Calculated properties

formula; space group; system; method; remark; result
CuVOTe; P4/nmm; -; DFT-PBE; -; "density of states within about 0.2 eV of the Fermi level 0.467 states/eV per atom; spin polarisation near the Fermi level 73.25 %; largest spin moment on one atom 1.816 μB"
PtCuSn2; P-3m1; +2% biaxial (0001) strain at constant perpendicular cell length; WC; -; "density of states within about 0.2 eV of the Fermi level 0.410 states/eV per atom; mean Fermi velocity 8.802 10⁵ m/s; energy relative to the unstrained cell 10.96 meV/atom; mean in-plane stress, positive in tension 4.222 GPa"
HfCrNbN3; I4mm; in the HfTiNbN3 lattice; DFT-PBE; -; "density of states within about 0.2 eV of the Fermi level 0.399 states/eV per atom; spin polarisation near the Fermi level 10.60 %; largest spin moment on one atom 2.441 μB; Drude plasma energy (mean over directions) 6.069 eV; Drude plasma energy (in the basal plane) 7.299 eV; resistivity times mean free path, ρλ (mean over directions) 9.431 10⁻¹⁶ Ω m²"
Al2B2N3Sb; Amm2; at 8 GPa; DFT-PBE; -; density of states within about 0.2 eV of the Fermi level 0.164 states/eV per atom
Cu3Al5; Pm; -3.6% biaxial strain in the (001) plane; DFT-PBE; -; "density of states within about 0.2 eV of the Fermi level 0.273 states/eV per atom; energy relative to the unstrained cell 18.24 meV/atom; mean in-plane stress, positive in tension -5.613 GPa"
bcc Ru; -; -; WC+SOC; -; "density of states within about 0.2 eV of the Fermi level 1.993 states/eV per atom; mean Fermi velocity 3.511 10⁵ m/s"
Sb2Ga3As5; Cm; -; DFT-PBE; doubtful: the cells may differ in a second way, such as a distortion that only some of them made, so their differences needn't come from the stated change; density of states within about 0.2 eV of the Fermi level 0.250 states/eV per atom
MoNiSi; F-43m; -; DFT-r2SCAN; -; "density of states within about 0.2 eV of the Fermi level 0.426 states/eV per atom; mean Fermi velocity 1.730 10⁵ m/s; spin polarisation near the Fermi level 35.97 %; largest spin moment on one atom 1.338 μB"
Hf2TaS3Se3; P3m1; biaxial ε_∥ = -2.4%, (0001) plane; PBE+rVV10L; -; density of states within about 0.2 eV of the Fermi level 0.298 states/eV per atom
ReVS2Se2; P3m1; -; DFT (LDA); -; density of states within about 0.2 eV of the Fermi level 0.810 states/eV per atom
ZrTi2N3; I4/mmm; -; DFT-PBE; -; density of states within about 0.2 eV of the Fermi level 0.392 states/eV per atom
ThCr2Si2-type BaRu2As2; I4/mmm; -; PW91; -; density of states within about 0.2 eV of the Fermi level 0.342 states/eV per atom
B2 RhAl; -; -; DFT-PBEsol; -; "density of states within about 0.2 eV of the Fermi level 0.260 states/eV per atom; mean Fermi velocity 5.225 10⁵ m/s; shear modulus (Hill average) 99.24 GPa; Young's modulus (Hill average) 257.5 GPa; elastic constant C11 312.6 GPa; elastic constant C12 161.6 GPa"
Ti4WC5; R-3m; biaxial ε_∥ = +1.6%, (0001) plane; LAK; -; density of states within about 0.2 eV of the Fermi level 0.217 states/eV per atom
NiAgCu2; P21/m; biaxial ε_∥ = -2%, (010) plane; DFT (LDA); -; density of states within about 0.2 eV of the Fermi level 0.465 states/eV per atom
Si2C3; R3m; -; r2SCAN+rVV10; -; density of states within about 0.2 eV of the Fermi level 0.140 states/eV per atom